Calculated properties

KTlC4 (P-3m1) by r2SCAN, for the best-conducting or the mean polarisation (remark: above a zero of ε1 at 1.37 eV that is too damped to count) -> energy of the lowest plasmon for the best-conducting or the mean polarisation 6.84 eV
BaCd4As3 (R-3m), wavelength: 1550, thickness: 10 by r2SCAN, for the best-conducting or the mean polarisation -> energy of the lowest plasmon for the best-conducting or the mean polarisation 1.05 eV
K2SbTe3 (P4/nmm) by r2SCAN+rVV10, for the best-conducting or the mean polarisation -> energy of the lowest plasmon for the best-conducting or the mean polarisation 4.34 eV
HfTa15O35 (Amm2), wavelength: 633, thickness: 10 by PBEsol, for the best-conducting or the mean polarisation -> energy of the lowest plasmon for the best-conducting or the mean polarisation 1.98 eV
AcTeSe (P4/nmm) by r2SCAN+rVV10, for the best-conducting or the mean polarisation -> energy of the lowest plasmon for the best-conducting or the mean polarisation 2.31 eV
PdPb2 (Fm-3m), wavelength: 633, thickness: 10 by PBE, for the best-conducting or the mean polarisation -> energy of the lowest plasmon for the best-conducting or the mean polarisation 11.50 eV
ZrSiTe (P4/nmm) by r2SCAN+rVV10, for the best-conducting or the mean polarisation (remark: above a zero of ε1 at 1.25 eV that is too damped to count) -> energy of the lowest plasmon for the best-conducting or the mean polarisation 18.29 eV
ScMg6AlB4 (P-6m2), wavelength: 532, thickness: 10 by PBEsol, for the best-conducting or the mean polarisation -> energy of the lowest plasmon for the best-conducting or the mean polarisation 6.54 eV
MgNi3Si7 (R-3c), wavelength: 350, thickness: 10 by PBEsol, for the best-conducting or the mean polarisation (remark: above a zero of ε1 at 0.81 eV that is too damped to count) -> energy of the lowest plasmon for the best-conducting or the mean polarisation 19.43 eV
BaMg2In2 (I4/mmm) by r2SCAN, for the best-conducting or the mean polarisation -> energy of the lowest plasmon for the best-conducting or the mean polarisation 10.26 eV
NbPdSn (F-43m), wavelength: 633, thickness: 10 by PBEsol, for the best-conducting or the mean polarisation (remark: above a zero of ε1 at 0.77 eV that is too damped to count) -> energy of the lowest plasmon for the best-conducting or the mean polarisation 14.33 eV
CaPtSi (Pnma) by r2SCAN, for the best-conducting or the mean polarisation (remark: above a zero of ε1 at 2.64 eV that is too damped to count) -> energy of the lowest plasmon for the best-conducting or the mean polarisation 15.55 eV
SrZn2 (Imma), wavelength: 633, thickness: 10 by PBEsol, for the best-conducting or the mean polarisation -> energy of the lowest plasmon for the best-conducting or the mean polarisation 10.46 eV
Cu3Te2Se (Pmmn) by r2SCAN+rVV10, for the best-conducting or the mean polarisation -> energy of the lowest plasmon for the best-conducting or the mean polarisation 2.48 eV
Zr2NbAu (P42/mmc), wavelength: 633, thickness: 10 by r2SCAN, for the best-conducting or the mean polarisation -> energy of the lowest plasmon for the best-conducting or the mean polarisation 14.75 eV
CaGaN (P4/nmm) by r2SCAN+rVV10, for the best-conducting or the mean polarisation (remark: above a zero of ε1 at 2.26 eV that is too damped to count) -> energy of the lowest plasmon for the best-conducting or the mean polarisation 12.69 eV